Task: estimate the PBEsol result for Hf5NbRu4 (space group P4/mmm, No. 123).
Answer: electronic density of states near the Fermi level (within about 0.2 eV) 0.463 states/eV per atom, G_VRH 92.99 GPa, Young's modulus (Voigt–Reuss–Hill average) 240.4 GPa, second-order elastic constant C11 356.2 GPa, second-order elastic constant C12 126.6 GPa and second-order elastic constant C13 117.7 GPa

Task: estimate the PBEsol result for Ag4Al3 (space group R3m) (remark: doubtful).
Answer: electronic density of states near the Fermi level (within about 0.2 eV) 0.323 states/eV per atom

Task: estimate the LDA result for a (10-10) film of Ca3RhIn3Ge2 (about 13 Å thick (on the ordered crystal's own axes)).
Answer: electronic density of states near the Fermi level (within about 0.2 eV) 0.663 states/eV per atom

Q: What does vdW-DF3-opt2 give for Cu2HgGeSe2Te2 (space group Fmm2, No. 42)?
A: The electronic density of states near the Fermi level (within about 0.2 eV) is 0.107 states/eV per atom.

Q: What does BEEF-vdW give for the CaGa2Al (001) surface (space group Pnma, No. 62) (thickness t = 5.6 Å)?
A: The electronic density of states near the Fermi level (within about 0.2 eV) is 0.384 states/eV per atom.

Q: What does HSE06 give for the Ta2Ti3C5 (010) surface (space group Immm, No. 71) (thickness t = 8.7 Å)?
A: The electronic density of states near the Fermi level (within about 0.2 eV) is 0.196 states/eV per atom.

Task: estimate the HSE06 result for the NbRuRhAl (110) surface (space group P4mm, No. 99) (thickness t = 8.5 Å).
Answer: electronic density of states near the Fermi level (within about 0.2 eV) 0.341 states/eV per atom

Task: estimate the r²SCAN+rVV10 result for the IrCoGe4 (101) surface (space group P4/mmm, No. 123) (thickness t = 6.6 Å).
Answer: electronic density of states near the Fermi level (within about 0.2 eV) 0.508 states/eV per atom

Task: estimate the r2SCAN result for Ag3Cu (space group P4/nmm, No. 129).
Answer: electronic density of states near the Fermi level (within about 0.2 eV) 0.275 states/eV per atom

Task: estimate the PBEsol result for a slab model of the (110) surface of Zr3RhN (slab thickness of about 9 Å, surface indexed in the ordered cell).
Answer: electronic density of states near the Fermi level (within about 0.2 eV) 0.848 states/eV per atom

Q: What does vdW-DF3-opt1 give for the Pt2B (010) surface (space group Pnnm, No. 58) (thickness t = 11.2 Å) (remark: doubtful)?
A: The electronic density of states near the Fermi level (within about 0.2 eV) is 0.440 states/eV per atom.

Q: What does r2SCAN give for the ZrPo (10-10) surface (space group P63/mmc, No. 194) (thickness t = 9.8 Å)?
A: The electronic density of states near the Fermi level (within about 0.2 eV) is 0.660 states/eV per atom.

Task: estimate the HSE06 result for the Ti2PtAl3 (10-10) surface (space group P63/mmc, No. 194) (thickness t = 4.5 Å).
Answer: electronic density of states near the Fermi level (within about 0.2 eV) 0.340 states/eV per atom, electron spin polarization in an energy window around EF -23.66 % and max. atomic spin moment ms 1.077 Bohr magnetons

Q: What does r2SCAN give for Hf5Zr2N2 (space group C2/m, No. 12)?
A: The electronic density of states near the Fermi level (within about 0.2 eV) is 0.836 states/eV per atom.

Task: estimate the HISS result for the PdAuIn4 (101) surface (space group P4/mmm, No. 123) (thickness t = 14.9 Å).
Answer: electronic density of states near the Fermi level (within about 0.2 eV) 0.359 states/eV per atom

Q: What does PBEsol give for the SmTlSe2 (11-20) surface (space group R-3m, No. 166) (thickness t = 4.2 Å)?
A: The electronic density of states near the Fermi level (within about 0.2 eV) is 2.243 states/eV per atom, the electron spin polarization in an energy window around EF is 91.19 % and the max. atomic spin moment ms is 5.343 Bohr magnetons.

Q: What does LDA give for the (10-10) surface of La3Bi2Se (space group P-3m1) (15.7 Å film)?
A: The electronic density of states near the Fermi level (within about 0.2 eV) is 0.518 states/eV per atom.

Task: estimate the TASK result for Pt4Ag (space group C2/m).
Answer: electronic density of states near the Fermi level (within about 0.2 eV) 1.266 states/eV per atom

Q: What does MS-B86bl give for an ultrathin sheet of Hf3TiTe8 (space group R-3m, No. 166) (3 ML) (remark: doubtful)?
A: The electronic density of states near the Fermi level (within about 0.2 eV) is 0.234 states/eV per atom.

Task: estimate the HSE06 result for a slab model of the (10-10) surface of MgCu3Zn2 (with a thickness of about 11 Å).
Answer: electronic density of states near the Fermi level (within about 0.2 eV) 0.292 states/eV per atom

Task: estimate the r2SCAN result for the Ru3Al2B2 (100) surface (space group Cmmm, No. 65) (thickness t = 7.6 Å).
Answer: electronic density of states near the Fermi level (within about 0.2 eV) 0.479 states/eV per atom

Task: estimate the HISS result for a sheet of Ti2PS2 (space group R-3m) (2 layers).
Answer: electronic density of states near the Fermi level (within about 0.2 eV) 0.359 states/eV per atom

Q: What does r²SCAN+rVV10 give for the Sc5Ru4Ga (101) surface (space group P4/mmm, No. 123) (thickness t = 9.4 Å)?
A: The electronic density of states near the Fermi level (within about 0.2 eV) is 0.706 states/eV per atom.

Q: What does HISS give for the (110) surface of WRu3CoSi5 (space group P4mm) (4.1 Å film)?
A: The electronic density of states near the Fermi level (within about 0.2 eV) is 0.369 states/eV per atom.